Calculated properties

* LiAgCO₃ [P2₁/c], P21 configuration, 83% heteroatomic pairs: PBE+D3 (remark: doubtful: it includes the strain energy of another functional's geometry) energy per atom referenced to the P21-ordered phase with 67% unlike pairs -3.543 meV atom⁻¹